formula	case	method	remark	¹⁷O quadrupole coupling C_Q (eQV_zz/h) [MHz]
non-crystalline InGaZnO4	O atom (bonded to 1 Ga and 2 Zn; 3.96 Å from the defect) at an O vacancy holding one H (charge -1; as H on metal; the missing O was bonded to 1 In, 1 Ga and 2 Zn; nearest metals Ga at 2.0 Å, In at 2.1 Å, Zn at 2.3 Å, Zn at 2.4 Å and In at 3.6 Å)	HSE06 on r2SCAN geometries	such values missed their lab check; a learned potential made the glass; it may ionize in a larger cell; metals trap two of the electrons, and in HSE06 such forms are almost never as stable as charge +1	5.63